{"formula": "ordered MgTe₀.₇₅S₀.₂₅(230)", "sg": "Pmn2₁, orthorhombic", "xc": "r2SCAN+rVV10", "surface energy [J/m²]": 0.5}
{"formula": "hexagonal perovskite Ba₃MgO₉Sb₂(10-12)", "xc": "r2SCAN meta-GGA", "surface energy [J/m²]": 1.1}
{"formula": "AgCdGaTe₃(103)", "sg": "I-42d, tetragonal", "xc": "r2SCAN+rVV10", "surface energy [J/m²]": 0.4}
{"formula": "BiGa₇Gd₂₄O₄₈(111)", "sg": "Cm, monoclinic", "xc": "r2SCAN meta-GGA", "surface energy [J/m²]": 1.1}
{"formula": "Si₄TaW(111)", "sg": "P4/mmm, tetragonal", "xc": "r2SCAN meta-GGA", "surface energy [J/m²]": 2.6}
{"formula": "Al₉BaFe₂(21-31)", "sg": "P6/mmm, hexagonal", "xc": "r2SCAN meta-GGA", "surface energy [J/m²]": 1.3}
{"formula": "GeS₂(110)", "sg": "I-42d, tetragonal", "xc": "r2SCAN meta-GGA", "surface energy [J/m²]": 0.5}
{"formula": "Al₈In₃MoSb₁₂(112)", "sg": "P1, triclinic", "xc": "r2SCAN+rVV10", "surface energy [J/m²]": 0.8}
{"formula": "rhombohedral F₃Fe(01-12)", "sg": "R-3c, rhombohedral", "xc": "r2SCAN+U", "remark": "may be polar", "surface energy [J/m²]": 1.3}
{"formula": "chalcopyrite MgP₂Sn(001)", "xc": "r2SCAN meta-GGA", "surface energy [J/m²]": 0.9}
{"formula": "O₁₂Sr₃Ta₄(100)", "sg": "Im-3, cubic", "xc": "r2SCAN+rVV10", "surface energy [J/m²]": 1.4}
{"formula": "larnite (Ca₂O₄Si)", "case": "(100)-oriented surface", "xc": "r2SCAN meta-GGA", "surface energy [J/m²]": 1.0}
{"formula": "Hf₂Si₂Zr(210)", "sg": "P4/mbm, tetragonal", "xc": "r2SCAN meta-GGA", "surface energy [J/m²]": 2.3}
{"formula": "Cu2MgGeSe4", "sg": "I-42m", "case": "(001) surface", "xc": "r2SCAN meta-GGA", "surface energy [J/m²]": 0.3}
{"formula": "Ge₄Li₄Pr₃(011)", "sg": "Immm, orthorhombic", "xc": "r2SCAN meta-GGA", "surface energy [J/m²]": 1.1}
{"formula": "Ba₂O₅Y₂(110)", "sg": "Pbam, orthorhombic", "xc": "r2SCAN meta-GGA", "remark": "perhaps lowered by a distortion", "surface energy [J/m²]": 0.8}